With SevenNet-0 (machine-learned potential), we obtain for rhombohedral CaLi4As2 in R-3m, #166 a B_0 of 42 GPa. Calculations on cubic TlHgF3 in Pm-3m, #221 with SevenNet-l3i5 (machine-learned potential) yield a ΔH_f of -1.59 eV atom⁻¹. With TASK, we obtain for rhombohedral BaCaSn2O6 in R32, #155 a directionally averaged hole effective mass (harmonic mean) of 1.826 m₀. With TASK, we obtain for rhombohedral WVS4 in R3m, #160 a net spin moment of 0.16 μB per atom. Calculations on B20 MnSi in P213 (at 5 GPa) with PBEsol yield a density of states within about 0.2 eV of the Fermi energy of 0.720 states/eV per atom, a spin polarisation of the electronic states near the Fermi level of -27.75 % and a max. atomic spin moment m_s of 0.894 Bohr magnetons. Measurements on MnSi (cubic B20, P213) at ambient pressure find an ordered moment of 0.4 μB (for Mn, helimagnetic ordered state). Calculations on rhombohedral SrLa2PbO6 in R-3, #148 with PBEsol yield a directionally averaged hole effective mass (harmonic mean) of 1.137 m₀ and a median optical transition energy of 7.040 eV. Calculations on orthorhombic MgV2O5 in Cmcm, #63 with r2SCAN yield a mean atomic volume of 12.6 Å³/atom. Calculations on rhombohedral Pb5SSe2Te2 in R3m, #160 with r2SCAN yield a directionally averaged hole effective mass (harmonic mean) of 0.159 m₀ and a configurational energy relative to the ordered R-3m structure containing 29% unlike pairs of -0.084 meV/atom.